formula & space group & system & method & remark & energy of substitution [eV] \\
\hline
Mn7Co & Fm-3m & Cu substituting for Co, 1 in 4 & DFT-PBEsol & - & 0.9 \\
CoTeBr & Cm & chlorine-for-tellurium substitution (ClTe), 1 out of 12 & DFT-r2SCAN & doubtful: it includes the strain energy of another functional's geometry & -0.6 \\
In8P4As3Sb & P3m1 & germanium-for-arsenic substitution (GeAs) (site 3 of 3), 1 out of 9 & mBEEF & doubtful: it includes the strain energy of another functional's geometry & 1.3 \\
chalcopyrite ZnSiP2 & I-42d & Sb substituting for Zn, 1 in 10 & DFT (LDA) & doubtful: it includes the strain energy of another functional's geometry & 3.4 \\